First-principles data

r²SCAN run on monoclinic Sr2Ag2IrO6 in C2/m finished: average Bader volume per Ag atom = 27.1 Å^3, average Bader volume per Sr atom = 17.8 Å^3, average Bader volume per Ir atom = 10.8 Å^3, average Bader volume per O atom = 15.2 Å^3
r²SCAN run on Pb2CuPaS5 in Cmc21 finished: average Bader volume per Pb atom = 24.9 Å^3, average Bader volume per Cu atom = 13.4 Å^3, average Bader volume per Pa atom = 18.6 Å^3, average Bader volume per S atom = 27.1 Å^3
r²SCAN run on tetragonal V4SiAs2 in I4/mcm finished: average Bader volume per V atom = 10.8 Å^3, average Bader volume per Si atom = 15.0 Å^3, average Bader volume per As atom = 22.4 Å^3
r²SCAN+U run on trigonal Ba3Cr2NpO9 in P-3m1 finished: average Bader volume per Ba atom = 21.1 Å^3, average Bader volume per Cr atom = 7.9 Å^3, average Bader volume per Np atom = 13.3 Å^3, average Bader volume per O atom = 12.4 Å^3
r²SCAN run on hexagonal Hf2Zr6Fe in P-62m finished: average Bader volume per Hf atom = 29.1 Å^3, average Bader volume per Zr atom = 19.3 Å^3, average Bader volume per Fe atom = 22.3 Å^3
r²SCAN run on ScIn2 in Cmmm finished: average Bader volume per Sc atom = 13.4 Å^3, average Bader volume per In atom = 27.2 Å^3
r²SCAN run on Ba4PdIn in C2/c finished: average Bader volume per Ba atom = 39.5 Å^3, average Bader volume per Pd atom = 38.2 Å^3, average Bader volume per In atom = 65.5 Å^3
r²SCAN+rVV10 run on trigonal Ba3Pd4Bi2Sb2 in P-3m1 finished: average Bader volume per Ba atom = 28.4 Å^3, average Bader volume per Pd atom = 26.2 Å^3, average Bader volume per Bi atom = 32.8 Å^3, average Bader volume per Sb atom = 34.1 Å^3